Simulation summary

monoclinic PdIrHf₂ in C2/m, (001)-oriented surface, film 19.9 angstroms in thickness | DFT (PBEsol) | surface energy 2.1 J/m²
Mg2Cd2STe3 in Cm, (010) surface, 6.7 Å film | PET-OMAD-S+D3(BJ) (machine-learned potential) | surface energy 0.6 J/m²
orthorhombic Zr₂MgN₃ in Pnma, (001)-oriented surface, film 4.8 angstroms in thickness | DFT (PBEsol) | surface energy 2.8 J/m²
tetragonal Sn₂CuPdLa in P4/nmm, (100)-oriented surface, film 6.7 angstroms in thickness | HSE06 hybrid DFT (remark: doubtful: it includes the strain energy of another functional's geometry) | surface energy 1.1 J/m²